With PBEsol ΔSCF on r2SCAN geometries, we obtain for Sn$_{\mathrm{Hf}}$-Sn$_{\mathrm{Hf}}$ in monoclinic HfO$_{2}$ (charge -2, atom: Sn with 7 O at 2.16 to 2.63 Å, part of the defect) (remark: such values missed their lab check, which had only other elements) a core-level Sn 3d binding-energy shift (relative to Sn on Hf's site at charge 0) of -2.10 eV.
Calculations on an O atom (in C3H7O2V; bonded to C and V; accepting an H bond from O) of the adsorbed product of the step O-H* + O-VO(OiPr)2* → (O)2VO(OiPr)* + iPrOH (earlier: VO(OiPr)3 binds at O-H and loses OiPr as iPrOH) on amorphous SiO$_{2}$ with a surface OH density of 4.1 nm⁻² (surface concentration Γ = 0.69 nm⁻²) with HSE06 ΔSCF on r2SCAN+rVV10 geometries (remark: its lab check passed, but had no case like this; one small patch, and a learned potential made the glass; the surface is metastable, as it has a lower form; the product may have lower forms) yield a core-level O 1s binding energy (from the vacuum level of the adsorbate-free surface, calibrated to one measured line) of 538.00 eV and a core-level O 1s binding-energy shift (relative to the substrate's own line) of -0.17 eV.